Simulation summary

Formula	Space group	System	Theory	Quantum efficiency at 355 nm [%]	Bandwidth-efficiency product [GHz]
ordered Mg₀.₅Zn₀.₅S	Pna2₁, No. 33	wavelength: 355, thickness: 2000, diameter: 80, bias: 5, gap: HSE06, bands: semilocal	a photodiode's simulation (drift-diffusion, with HSE06's gap and AMSET on r2SCAN's bands)	0.00	0.00
wurtzite-derived MgGeN₂	-	wavelength: 355, thickness: 2000, diameter: 50, bias: 3, gap: HSE06, bands: hse06	a photodiode's simulation (drift-diffusion, with HSE06's gap and carriers and r2SCAN's spectrum)	0.00	0.00